The initial uptake of bis(ethylcyclopentadienyl)ruthenium after the inhibitor 3-hexyne (100 Pa; a layer with a one-molecule gap in each cell wherever it stays) on clean Ru(0001) compared with amorphous HfO$_{2}$ with an OH density of 6.7 nm⁻² (precursor supplied at 10 Pa) was studied in transition-state theory on r2SCAN+rVV10 (no better than guessing on published processes) (remark: this method missed its lab check on sticking probabilities; first steps on ideal surfaces, not a film's selectivity; one patch of a glass that a learned potential made; this approach missed its lab check on selectivity; uptake on Ru(0001) is rough), where its log10 of the uptake rate ratio of Ru(0001) to HfO$_{2}$ at 250 °C equals 8.4 and its log10 of the uptake rate ratio of Ru(0001) to HfO$_{2}$ at 350 °C equals 7.0.